First-principles data

nitrogen-on-oxygen substitutional defect in InGaZnO4 (amorphous, low density, 4.75 g/cm³), at an O site originally bonded to Ga at 1.84 Å, In at 2.04 Å, In at 2.11 Å, Fermi level at the conduction band minimum, against ½N2 and ½O2 by DD-PBE0 (remark: a learned potential made the glass; not checked against measurements, and a related check on crystals missed; a single hole may be bound too weakly; one site in one model) → ΔE_f (charge 0) 4.76 eV
SiO2 on pseudomorphic Si0.75Ge0.25(001) with the in-plane lattice constant of Si, Si dangling bond (backed by two Si and one Ge, a model of the Pb1 centre) near the interface, 1.0 Å into the Si0.75Ge0.25 from interface 1, total charge 0, reaction: Si• + HF → Si-F + H by r2SCAN+rVV10 (remark: one path at one site in one model; an end point may not be fully relaxed; the path dips below its start; not checked against measurements) → ΔE = E_final − E_initial 0.64 eV
MoF6 adsorbed on Mo(110) with a precoverage of 10.7 NH nm⁻², 1.12 nm² cell by rev-vdW-DF2 → net atoms-in-molecules (AIM) charge of the adsorbate -1.35 e, work function change upon adsorption, ΔΦ 2.13 eV, maximum harmonic vibrational wavenumber of the adsorbate 628 cm⁻¹
slab model of the tetragonal HfO2 (110) surface (P42/nmc, free-standing, 2 cation layers), indexed on a 3.6 × 3.6 × 5.2 Å cell, with 2 × (O replaced by 2 F) on each face per 26 Å² cell by r2SCAN+rVV10 (remark: not checked against measurements; the film left that phase as it relaxed, and what it became depends on the search) → interlayer relaxation between cation layers 1 and 2 relative to the bulk (numbered from the surface, averaged over both faces) 11.4 %
bare Ru(0001), reaction [CH3O3S]* + Ru(EtCp)2 → EtCp* + [CH3O3S]Ru(EtCp)* (Ru(EtCp)2 = bis(ethylcyclopentadienyl)ruthenium) at a full inhibitor layer of methanesulfonic acid (bound by MeSO3H → CH3SO3* + ½ H2; 5.7 per nm²), 1.57 nm² cell, gas at 10 Pa by transition-state theory on optB88-vdW//r2SCAN+rVV10 (remark: not checked against measurements; a surface atom is drawn up, over an unknown barrier; an inhibitor lifts off the surface, over an unknown barrier; from a constrained structure, not a true saddle; includes a rearrangement of the surface; its electronic state is in doubt; the final products' energy is unknown; with estimated vibrations) → log10(r_net / s⁻¹) per site at 150 °C, competing reactions neglected -72.4, log10(r_net / s⁻¹) per site at 250 °C, competing reactions neglected -58.9, log10(r_net / s⁻¹) per site at 350 °C, competing reactions neglected -49.6
gas-phase reaction SiH3Me + HF → SiH3F + CH4 by transition-state theory on PBE0-D3(BJ) (remark: not checked against measurements; the barrier from the reactants' complex may be much higher) → log10 k_eff (s⁻¹) per molecule at 100 Pa co-reactant pressure and 200 °C -12.4, log10 k_eff (s⁻¹) per molecule at 100 Pa co-reactant pressure and 300 °C -9.7, log10 k_eff (s⁻¹) per molecule at 100 Pa co-reactant pressure and 400 °C -7.8
chlorine-covered rutile TiO2(110) with 2.6 on-top and 2.6 bridge-site Cl atoms per nm², etch step *TiCl + HCl(g) → *TiCl-Cl + H (on 1 O) (HCl splitting its H-Cl bond), 1.15 nm² cell by RPBE//r2SCAN+rVV10 (remark: not checked against measurements; includes the strain of a crowded layer; other bonds change too; sensitive to the slab's thickness; the product isn't quite the equation's) → reaction energy relative to the separated reactants -0.09 eV
h-BN, N on the B site (NB), at the measured lattice, charge 0, atom: N with 3 B at 1.44 Å, 3.0 Å from the defect by HSE06 ΔSCF on r2SCAN geometries (remark: such values missed their lab check) → ΔBE(N 1s) vs. defect-free bulk -0.17 eV
gaseous W(CO)2(NH3), name: amminedicarbonyltungsten by PBE0-D3(BJ)//ωB97X-D3(BJ) → relative electronic energy of the singlet (triplet = 0) 0.25 eV
CH3-functionalized a-SiO2 with 4.1 Si-CH3 sites per nm², Zr atom (bonded to 4 Cl, and to 2 O of the surface) of intact adsorbed ZrCl4, coverage 0.69 per nm² by PBEsol ΔSCF on r2SCAN+rVV10 geometries (remark: its lab check passed, but had no case like this; one small patch, and a learned potential made the glass; its calibration, in a metal, may not carry over; at best metastable, as a reacted form is lower; less sure for a transition metal in a compound) → Zr 3d5/2 BE (vs. E_vac of the adsorbate-free surface, one-point calibration to experiment) 186.94 eV
aqueous conversion of [La(HO2)(OH)(H2O)6]⁺ (distorted capped square antiprismatic, singlet, ligand bound by 1 O and 1 OH, protonated at coordinated O) to [La(HO2)(OH)(H2O)3]⁺ (trigonal prismatic, singlet, ligand bound by 1 O and 1 OH, protonated at coordinated O), balanced by liquid water; ligand, in any protonation state: peroxide by PBE0-D3(BJ)/SMD//B3LYP-D4 with no outer waters (remark: not checked against measurements) → standard Gibbs energy difference (products − reactants) at 25 °C -12.7 kJ mol⁻¹
dissociation of adsorbed CH3CC into adsorbed CH2CC and H on the Ni/Si-terminated NiSi(111) surface by rev-vdW-DF2 (remark: this method missed its lab check) → activation energy (E_a) relative to the adsorbed reactant state 0.71 eV
glassy Ga2O3, Ga atom (neighbours O at 1.85, 1.86, 1.87 and 1.96 Å; nearest metal Ga at 3.03 Å; 2.27 Å from the defect) at an O vacancy (charge +1; the missing O was bonded to 3 Ga; nearest metals Ga at 1.7 Å, Ga at 2.3 Å, Ga at 3.1 Å, Ga at 3.3 Å and Ga at 3.6 Å) by HSE06 on r2SCAN geometries (remark: a learned potential made the glass; this form is never the stable one in HSE06) → N_s↑ − N_s↓ in the atom's PAW sphere 0.000 electrons, n_p↑ − n_p↓ within the atomic PAW sphere 0.003 electrons, d component of the site-projected spin magnetisation (PAW sphere) 0.006 electrons
wet-etch step in which HCl in water breaks the Al-O bond of the Al2O3 cluster model Al(OH)2(H2O)-OAl(OH)2(H2O), 3 further explicit waters, etchant at 1 mol/L, its parts already together, a path on which the metal first binds the new group by DLPNO-CCSD(T)/CBS//B3LYP-D4 plus ωB97M-V/SMD solvation (remark: this method missed its lab check; includes the metal's uptake of water; the metal may hold too few waters; forms with a further bridge, which can be much lower, were left out) → ΔG of the reactant complex vs. separated reactants (25 °C) -56.6 kJ mol⁻¹, Gibbs free energy change at 25 °C from the separated reactants to transition state 1 (Al-Cl bond-forming step) -7.9 kJ mol⁻¹, Gibbs free energy of the intermediate (bond intact, new non-water ligand on the metal) relative to the separated reactants at 25 °C -37.2 kJ mol⁻¹, Gibbs free energy of TS2 (Al–O bond cleavage) relative to the separated reactants at 25 °C 6.8 kJ mol⁻¹, Gibbs free energy of the product complex relative to the separated reactants at 25 °C -17.8 kJ mol⁻¹
amorphous In-Ga-Zn oxide (In:Ga:Zn = 5:1:6), In atom (with a share of the trapped electrons; neighbours O at 2.10, 2.21, 2.26 and 2.60 Å; nearest metal In at 2.86 Å; 4.55 Å from the defect) at interstitial H (charge -1; as a hydroxyl; nearest metals Zn at 2.4 Å, Zn at 2.5 Å, In at 2.6 Å, In at 2.6 Å and In at 3.1 Å) by r²SCAN (remark: such values missed their lab check, which had only other elements; a learned potential made the glass; it may ionize in a larger cell; metals trap two of the electrons, and in HSE06 such forms are almost never as stable as charge +1; includes a lasting rearrangement of the glass) → ¹¹⁵In nuclear quadrupole coupling constant (C_Q) -324 MHz, electric field gradient asymmetry parameter 0.15
O2* dissociation to 2 O* on CH2CHCH2/Rh(111) at a coverage of 2.0 CH2CHCH2/nm², 1.01 nm² cell by optB88-vdW//rev-vdW-DF2 (remark: not checked against measurements) → ΔE_r (each adsorbed species calculated separately) -2.67 eV